Calculated properties

compound & symmetry & case & method & remark & surface energy [J/m²] \\
\hline
Ti$_6$Al$_2$C & Fm-3m, No. 225 & (111) surface & r2SCAN & - & 1.88 \\
Li$_8$SrAl$_4$ & I4/mmm, No. 139 & (111) surface & r2SCAN & - & 0.68 \\
Mn$_2$FeTaO$_6$ & R3, No. 146 & (10-17) surface & r2SCAN & - & 0.99 \\
ilmenite-type magnesium metagermanate & R-3, No. 148 & (0001) surface & r2SCAN & - & 1.14 \\
Rh$_6$Sn$_3$B$_2$Bi$_2$ & P-62m, No. 189 & (21-31) surface & r2SCAN & - & 1.15 \\
Sr4As2O & I4/mmm & (101) surface & r2SCAN & - & 0.66 \\
C40 tantalum disilicide & P6$_4$22, No. 181 & (11-22) surface & r²SCAN+rVV10 & - & 2.56 \\
Hf$_2$NiGa$_3$ & R-3m, No. 166 & (12-32) surface, spin polarisation off & PBEsol & - & 1.90 \\
KMg$_5$Ga$_3$ & Cmcm, No. 63 & (010) surface & r2SCAN & - & 0.54 \\
Mn4Co5Ga & R-3m & (0001) surface & r2SCAN & - & 2.31 \\
NbW$_4$ & R-3m, No. 166 & (0001) surface & r2SCAN & - & 3.63 \\
Na13Cd2 & P-1 & (032) surface & r²SCAN+rVV10 & - & 0.29 \\
Sr$_5$Ta$_2$O$_{10}$ & P2$_1$, No. 4 & (101) surface & r2SCAN & - & 0.93 \\
Y3ScS6 & P21/m & (10-1) surface & r²SCAN+rVV10 & - & 0.94 \\
Hf$_6$NiAl$_2$ & P-62m, No. 189 & (10-10) surface, spin polarisation off & r2SCAN & - & 2.08 \\
Mg3CdO4 & Cm & (10-1) surface & r2SCAN & - & 1.24 \\
ZrAsH & P-6m2, No. 187 & (10-10) surface & r2SCAN & - & 1.82 \\
ordered Mg$_{0.2}$Zn$_{0.8}$Se & P3m1, No. 156 & (11-20) surface & r²SCAN+rVV10 & - & 0.50 \\
CaRu2O6 & P-31m & (10-11) surface & r2SCAN & - & 0.93 \\
NiAs-type aluminum phosphide & - & (11-20) surface & r2SCAN & - & 0.78 \\
ferric titanate (Fe$_2$TiO$_5$) & Cmc2$_1$, No. 36 & (011) surface & r2SCAN & may be polar & 1.08 \\
pavonite (AgBi$_3$S$_5$) & - & (110) surface & r²SCAN+rVV10 & - & 0.54 \\
tin monoselenide (SnSe) & I4mm, No. 107 & (111) surface & r²SCAN+rVV10 & - & 0.37 \\
HfTaAs & Pnma, No. 62 & (001) surface & r2SCAN & - & 1.90 \\